Calculations on the reaction Cl(g) → Cl(surface) on Cl/Ge(100), coverage 6.3 Cl nm⁻², adsorbed on the clean p(2×2) buckled-dimer reconstruction (in-plane supercell area: 1.28 nm2) with HSE06//r2SCAN+rVV10 (remark: r2SCAN+rVV10 missed its lab check on metals) yield an average reaction energy from zero to this coverage of -3.35 eV.

With ωB97M-V//ωB97X-D3(BJ), we obtain for the fragmentation of gaseous P(SiH3)3 into P(SiH3)2 and SiH3⁻ upon electron capture (remark: not checked against measurements) an Eth (thermochemical, 0 K) of 1.74 eV.

Calculations on the reaction [C3H8N]* + Hf(NMe2)4 → NMe2* + [C3H8N]Hf(NMe2)3* (Hf(NMe2)4 = tetrakis(dimethylamido)hafnium) at a full inhibitor layer of trimethylamine (bound by NMe3 → C3H8N* + ½ H2; 3.4 per nm²) on bare W(110) (1.48 nm² cell, gas at 10 Pa) with transition-state theory on rev-vdW-DF2//r2SCAN+rVV10 (remark: not checked against measurements; a structure isn't fully relaxed; from a constrained structure, not a true saddle; with estimated vibrations) yield a base-10 logarithm of the unimolecular rate constant from the adsorbed state in s⁻¹ at 250 °C of -16.0.

Calculations on a Si dangling bond (backed by three Si, a model of the Pb1 centre) near the interface of interface model 2 of SiO2 on Si(001) (1.1 Å into the Si from interface 2, total charge 0, reaction: Si-H → H in one of that atom's back bonds) with r²SCAN (remark: one path at one site in one model; the bonds that change differ from those named; an end point may not be fully relaxed; more than one step, with one saddle converged; the path dips below its end; only H's modes are counted; the same calculation in HSE06 missed its lab check) yield a ΔE_ZPE‡ (forward, H) of -0.059 eV, a change in forward barrier height due to zero-point energy, deuterated of -0.042 eV, a ΔE_ZPE,rev (H) of -0.047 eV, a ZPE(transition state) − ZPE(final state) for deuterium of -0.033 eV, a ΔZPE of reaction for H of -0.013 eV and a difference in zero-point energy between products and reactants, with deuterium of -0.009 eV.

Calculations on a free-standing (001) film of 6 cation layers cut from monoclinic (P21/c) HfO2 (with 1 H2O taken up on each face per 26 Å² cell) with HSE06 on r2SCAN+rVV10 geometries (remark: not checked against measurements; sensitive to the arrangement of H; the k-mesh can miss a band edge) yield a two-surface average ionization energy (IE) of 7.87 eV, an Eea averaged over the two sides of 2.08 eV and a calculated bandgap (counting any surface states) of 5.79 eV.

Calculations on interstitial C in alpha-quartz SiO2 (P3221) (charge -2) with r²SCAN yield a 2-atom average of the O net atomic charge (Bader) at 3.1 Å from the defect center of -1.62 e, a QTAIM charge of a single O atom 3.3 Å away from the defect centre of -1.63 e, a QTAIM charge of a single Si atom 3.4 Å away from the defect centre of 3.22 e, a 2-atom average of the O net atomic charge (Bader) at 3.5 Å from the defect center of -1.62 e and a QTAIM charge of a single O atom 4.0 Å away from the defect centre of -1.60 e.

With LDA on r2SCAN+rVV10 geometries, we obtain for Nb in place of Ti at the 180° domain wall on (110) in tetragonal PbTiO3 (with a and b clamped to SrTiO3, charge +1, defect at (0.5, 0.5, 0.5) of the non-polar parent's cell, one defect per 91 Å² of wall) (remark: not checked against measurements; uncorrected for its images' field, which can attract the wall) a binding energy between defect and domain wall, Eb > 0 for attraction of 0.065 eV and a magnitude of the defect energy difference between the two domains of 0.000 eV.

Calculations on the reaction Co(iPr-amd)* → Co(CH3CH(CH2)NC(CH3)NCH(CH3)CH3)* + H* on Co(0001) (iPr-amd: N,N'-diisopropylacetamidinate) with RPBE//rev-vdW-DF2 yield a transition-state energy relative to the adsorbed reactant of 1.21 eV.